Simulation summary

Formula & System & Theory & Result \\
\hline
hydrogen interstitial in the subsurface region of Ru(0001) & H coverage 10.5 atoms/nm² (6 per cell), most weakly bound atom at its most stable site 2.15–4.3 Å below the surface, the rest staying adsorbed & rev-vdW-DF2 & height of H above the clean surface's top atoms -3.16 Å; distance from H to the nearest Ru 1.91 Å; distance from H to the nearest other H of the layer 4.56 Å; Bader charge of H -0.17 e \\
H adsorbed on Al/Rh-terminated RhAl(110) & H coverage 1.3 atoms/nm², lowest-energy site & rev-vdW-DF2 & height of H above the clean surface's top atoms 0.91 Å; distance from H to the nearest Rh 1.85 Å; distance from H to the nearest Al 1.99 Å; Bader charge of H -0.33 e \\